formula & system & method & remark & quadrupole coupling C_Q of ¹⁷O [MHz] & field-gradient asymmetry η \\
\hline
underdense amorphous InGaZnO₄ of density 5.24 g/cm³ & O atom (bonded to 2 In and 1 Zn; 3.15 Å from the defect) at an O vacancy (charge 0; the missing O was bonded to 1 In and 2 Zn; nearest metals Zn at 1.6 Å, In at 1.8 Å, Zn at 2.1 Å, Zn at 3.8 Å and In at 4.0 Å) & r²SCAN & such values missed their lab check; a learned potential made the glass & 6.48 & 0.23 \\